- non-crystalline TiO (atomic ratio Ti:O = 33.3:66.7), phosphorus dopant on a titanium site (P$_{\mathrm{Ti}}$), mean across sites: HSE06 (remark: this method failed its lab check; a learned potential made the glass; the carrier often lies away from the defect) E(+/0) - E$_{VBM}$ 3.44 eV, E$_{CBM}$ - E(+/0) 0.80 eV
- amorphous ZrO2, holes trapped by the film itself, mean over sites: HSE06 (remark: this method missed its lab check; a learned potential made the glass; only 1 of 6 sites gave a value) vertical transition level (+1 → +2) relative to the valence band maximum -0.57 eV, vertical trap depth below the conduction band edge for q = +1 → +2 5.54 eV
- non-crystalline Ge–Sb–Se (25 at.% Ge, 35 at.% Sb and 40 at.% Se): r2SCAN+rVV10 (remark: a learned potential made the glass) density 5.26 g/cm3
- non-crystalline SiBPZnO$_{x}$ (Si:B:P:Zn = 52:24:17:7): r2SCAN+rVV10 (remark: a learned potential made the glass; this method failed its lab check; its conductivities tend to be low) thermal conductivity (Allen-Feldman, 600 K) 0.887 W/m·K